DFT results

[DFT-HSE06] Mg3CaO4 (No. 47), neutral interstitial O, 32-atom cell, from the pure elements: E_f = 0.9 eV
[DFT-r2SCAN] YZr3Al8 (P3m1), V substituting for Zr (next to 12 Al, 3 Y and 1 Zr), 1 in 9: mean density of states in a window of roughly ±0.4 eV centred on EF = 0.347 states/eV per atom, spin polarization near the Fermi level = -0.94 %, total spin moment per cell = 2.616 Bohr magnetons, maximum spin magnetic moment on a single atom = 2.586 Bohr magnetons
[DFT-HSE06] Al4N2PAs (P3m1), (11-20) surface, 5.3 Å film: calculated lowest direct bandgap = 2.278 eV
[DFT-r2SCAN] Ag4Au7Pd (No. 2), neutral Ag-on-Au antisite (site 4 of 4), 24-atom cell: average outward displacement of the defect's nearest neighbors = -0.003 Å, maximum host-atom displacement = 0.023 Å